Simulation summary

Ba3GaN (Pnma) was studied in DFT-r2SCAN, where its cell volume per atom equals 33.4 A^3/atom.
CaCu3Sn4O12 (Im-3, cubic) was studied in DFT-HSE06, where its cell volume per atom equals 11.2 A^3/atom.
Within DFT-r2SCAN, Sc4TeS2 (Pnma, orthorhombic) (nonmagnetic calculation) is found to have a cell volume per atom of 20.5 A^3/atom.
Bi3AsS3 (P2_1/m, monoclinic) was studied in DFT-r2SCAN, where its cell volume per atom equals 28.1 A^3/atom.
Within DFT-r2SCAN, UNi8 (I4/mmm, tetragonal) is found to have a cell volume per atom of 11.6 A^3/atom.
Cu2ZnSiSe2S2 (P1, triclinic) was studied in DFT-r2SCAN, where its cell volume per atom equals 19.5 A^3/atom.
NbFeAl (Cmcm, orthorhombic) was studied in DFT-r2SCAN, where its cell volume per atom equals 14.5 A^3/atom.
Na2AgIn2 (R-3m, rhombohedral) was studied in DFT-r2SCAN, where its cell volume per atom equals 22.7 A^3/atom.